Simulation summary

Task: estimate the DD-RSH-CAM result for Te substituting for Se in GeAsSe (Pnna) (remark: this charge state isn't settled).
Answer: distance from the Te atom to its nearest neighbour, Ge (charge +1) 2.58 Å, displacement of the Te atom from the lattice site (charge +1) 0.22 Å, distance from the Te atom to its nearest neighbour, Ge (charge 0) 2.55 Å, displacement of the Te atom from the lattice site (charge 0) 0.18 Å, distance from the Te atom to its nearest neighbour, Ge (charge -2) 2.56 Å and displacement of the Te atom from the lattice site (charge -2) 0.18 Å